DFT results

DFT-HSE06 gives As substituting for P (next to 2 Ga and 2 In) in In3Ga5P2Sb6 (Pmm2) (1 in 4) (remark: doubtful: it includes the strain energy of another functional's geometry) an energy of substitution of -0.16 eV. DFT-r2SCAN gives the point defect Zr<sub>Sn</sub> in LiNbO3-type ZnSnO<sub>3</sub> (sublattice concentration 1/8) an energy of substitution of -5.33 eV.